DFT results

| compound | symmetry | system | functional | remark | result |
|---|---|---|---|---|---|
| Ge8S3Te5 | Pm | neutral H interstitial, 32-atom cell, from the pure elements | r²SCAN | doubtful: it includes the strain energy of another functional's geometry | defect formation enthalpy ΔHf 1.3 eV |
| TaCoAl2 | P4/mmm | neutral Co vacancy, 32-atom cell | r²SCAN | - | average outward relaxation of the first-neighbor shell around the defect -0.061 angstrom; maximum atomic displacement in the host lattice 0.061 angstrom |
| HfGeO4 (hafnium germanate) | I41/a, No. 88 | (101) slab, film thickness 13.2 Å | HSE06 | - | surface energy 1.6 J/m² |
| Cs2La2Bi2S | I4/mmm, No. 139 | - | r²SCAN | - | average volume per atom 44 Å³ per atom |
| Ti4Ag3 | I4/mmm, No. 139 | hafnium substitutional on titanium (site 1 of 2), 1/20 substitution | PBEsol | - | ΔE_sub 0.1 eV |
| Ti4Mo3 | Cm, No. 8 | - | PET-MAD-S 1.6 (machine-learned potential) | - | softest optical mode frequency at q = 0 (negative if unstable) 122.0 cm-1 |
| Sc6ZnSe5 | C2/m, No. 12 | - | PET-OMat-S (machine-learned potential) | - | average volume per atom 21 Å³ per atom |
| Hg2ZnS3 | Cmc21 | (010) surface, 7.0 Å film | HSEsol | - | E_vac − E_VBM 6.3 eV |
| SrAu3Ge | C2/m, No. 12 | - | r2SCAN+SOC | doubtful: the average over energy may be far from the value at the Fermi level itself, and can even change the other way | density of states within about 0.4 eV of the Fermi energy 0.364 states/eV per atom |
| Rh5Cu | P4/mmm, No. 123 | - | PET-OMat-S (machine-learned potential) | - | E_f 0.0 eV atom⁻¹ |
| BaRhIrSn2 | I-4m2, No. 119 | (100) slab, film thickness 6.7 Å | PBEsol | doubtful | density of states within about 0.2 eV of the Fermi energy 0.506 states/eV per atom |
| ZrTi3Au4 | P4mm | Hf substituting for Zr, 1 in 4 | HSE06 | - | ΔE_sub 0.0 eV |
| In3PSb2 | P-3m1, No. 164 | - | optB86b-vdW | - | density of states within about 0.4 eV of the Fermi energy 0.495 states/eV per atom |
| Ti2WAl | Fm-3m, No. 225 | (110) slab, film thickness 6.7 Å | PBEsol | - | surface energy 2.4 J/m² |
| HfZrSeTe3 | Cm, No. 8 | iodine substitutional on tellurium (site 2 of 3), 1/18 substitution | r2SCAN+D3(BJ) | - | a 15.01 angstrom; length of lattice vector b 3.931 angstrom; cell length c 6.790 angstrom; average nearest-neighbor distance at the 3-coordinate dopant site 3.011 angstrom; volume change per atom 0.297 % |
| CuSiO3 (copper metasilicate) | Pmma, No. 51 | platinum substitutional on copper, 1/6 substitution | HSE06 | not the ground state | computed HOMO-LUMO gap 3.157 eV; total spin moment per cell 5 μB; maximum atom-resolved spin moment 0.762 μB |
| tetragonal potassium niobate | - | calcium substitutional on potassium, 12.5% Ca-doped | HLE17 | - | computed width of the largest electronic gap close to EF 1.919 eV; computed HOMO-LUMO gap 0.000 eV |
| NiAgCu2 | I4/mmm | neutral H interstitial, 32-atom cell, from the pure elements | HSE06 | doubtful: it includes the strain energy of another functional's geometry | defect formation enthalpy ΔHf 0.2 eV |
| Zn2SbNi3O8 | R-3m, No. 166 | indium substitutional on zinc, 1/4 substitution | r2SCAN+rVV10 | not the ground state; doubtful: it includes the strain energy of another functional's geometry | ΔE_sub -0.2 eV |
| InGa3Te2Se2 | Cm | sheet, 1 layer | LDA | doubtful | EA 4.7 eV |
| Ca2Sr6NiPd | Amm2, No. 38 | - | PBEsol | - | average volume per atom 40 Å³ per atom |
| gamma-Nb4N3 | I4/mmm | W substituting for Nb (5-fold site), 1 in 20 | r²SCAN | - | density of states within about 0.4 eV of the Fermi energy 0.368 states/eV per atom |
| Mg5Zn4Al4 | P-1 | neutral Zn-on-Mg antisite (4-fold site), 26-atom cell, from the pure elements | PET-MAD-S 1.6 (machine-learned potential) | - | defect formation enthalpy ΔHf 0.1 eV |
| NaBa3BiO6 | R-3c | Li substituting for Na, 1 in 4 | r²SCAN | - | a 10.44 angstrom; cell length c 12.04 angstrom; average nearest-neighbor distance at the 6-coordinate dopant site 2.417 angstrom; volume change per atom -0.592 % |
| Y6Al2O | Fm-3m, No. 225 | (111) slab, film thickness 5.5 Å | HSE06 | doubtful: it includes the strain energy of another functional's geometry | surface energy 1.1 J/m² |
| HfTa2Nb5N8 | P1, No. 1 | - | HSE06 | - | density of states within about 0.4 eV of the Fermi energy 0.211 states/eV per atom |
| Sr2Pd4AuGa3 | P-4m2 | neutral Au interstitial, 30-atom cell, from the pure elements | PBEsol | doubtful: a label or description may not fit the structure that was computed | defect formation enthalpy ΔHf 0.4 eV |
| Fe3Ir | - | (100)-oriented film, approximately 8 Å in thickness, {0001}-oriented in the parent hexagonal frame, cobalt in place of the outermost iron | HSE06 | - | computed bandgap 0.0 eV |
| TlCu3S2 | C2/m, No. 12 | - | HSE06 | - | computed min. direct gap 1.372 eV |
| Ba2NiO4 | I4/mmm, No. 139 | neutral barium self-interstitial, calculated in a cell of 35 atoms | r²SCAN | - | density of states within about 0.4 eV of the Fermi energy 0.449 states/eV per atom |
| Ti4GaSn | P-6m2, No. 187 | (11-20) slab, film thickness 6.9 Å | rev-vdW-DF2 | - | WF 4.5 eV |
| CaTiO3 | Imma | S substituting for O (4-fold site), 1 in 24 | HSE06 | - | ΔE_sub 4.3 eV |